With r²SCAN, we obtain for AgBI4 (Cc) a formation energy per atom of -0.14 eV/atom.

With r²SCAN, we obtain for CuSrBaO3 (Imm2) a formation energy per atom of -2.23 eV/atom.

Calculations on AlBaF5 (Pnma) with r²SCAN yield a formation energy per atom of -4.05 eV/atom.

Calculations on NaAlTe2 (I4/mcm) with GGA-PBE yield a formation energy per atom of -0.68 eV/atom.